A Zn atom (bonded to 4 O at 1.87 to 2.03 Å) in am-InGaZnO4 (melt-quench model no. 8, without defects) was studied in LAK on r2SCAN geometries (remark: such values missed their lab check; a learned potential made the glass), where its nuclear quadrupole coupling constant C_Q of ⁶⁷Zn equals 25.8 MHz.
A Zn atom (bonded to 4 O at 1.90 to 2.06 Å) in amorphous 1:1:4 indium-gallium-zinc oxide (melt-quench model no. 3, without defects) was studied in r2SCAN with semicore states (remark: such values missed their lab check; a learned potential made the glass; the sign means little, as η is near 1), where its nuclear quadrupole coupling constant C_Q of ⁶⁷Zn equals -14.5 MHz.
A Zn atom (bonded to 4 O at 1.97 to 2.02 Å) in amorphous 5:1:3 indium-gallium-zinc oxide (melt-quench model no. 3, without defects) was studied in HSE06 on r2SCAN geometries (remark: such values missed their lab check; a learned potential made the glass; the sign means little, as η is near 1), where its nuclear quadrupole coupling constant C_Q of ⁶⁷Zn equals -12.9 MHz.
A Zn atom (bonded to 4 O at 1.88 to 2.17 Å) in amorphous 1:1:2 indium-gallium-zinc oxide (melt-quench model no. 3, without defects) was studied in DFT-r2SCAN (remark: such values missed their lab check; a learned potential made the glass), where its nuclear quadrupole coupling constant C_Q of ⁶⁷Zn equals 30.7 MHz and its quadrupolar asymmetry parameter η_Q equals 0.27.
A Zn atom (bonded to 4 O and 1 H; to 4 O without the defect; 2.06 Å from the defect) at interstitial H (charge -1; as H on metal; nearest metals Ga at 1.6 Å, Zn at 2.0 Å, Zn at 2.1 Å, Zn at 3.2 Å and Zn at 3.3 Å) in amorphous 1:3:6 indium-gallium-zinc oxide was studied in HSE06 on r2SCAN geometries (remark: such values missed their lab check; a learned potential made the glass; usually not the lowest form at this charge), where its nuclear quadrupole coupling constant C_Q of ⁶⁷Zn equals -12.0 MHz.
A Zn atom (bonded to 4 O; 3.71 Å from the defect) at an O vacancy (charge 0; the missing O was bonded to 4 Zn; nearest metals Zn at 1.4 Å, Zn at 1.7 Å, Zn at 2.1 Å, Zn at 2.5 Å and Zn at 3.6 Å) in amorphous In-Zn oxide (In:Zn = 1:5) was studied in LAK on r2SCAN geometries (remark: such values missed their lab check; a learned potential made the glass), where its nuclear quadrupole coupling constant C_Q of ⁶⁷Zn equals 18.4 MHz.
A Zn atom (neighbours O at 1.85, 1.90 and 1.93 Å; nearest metal Ga at 3.11 Å; 2.38 Å from the defect) at interstitial H (charge +1; as a hydroxyl; nearest metals Zn at 2.4 Å, Ga at 2.4 Å, In at 2.7 Å, Zn at 3.1 Å and In at 3.1 Å) in amorphous 1:3:2 indium-gallium-zinc oxide was studied in LAK on r2SCAN geometries (remark: such values missed their lab check; a learned potential made the glass), where its nuclear quadrupole coupling constant C_Q of ⁶⁷Zn equals 52.7 MHz and its quadrupolar asymmetry parameter η_Q equals 0.34.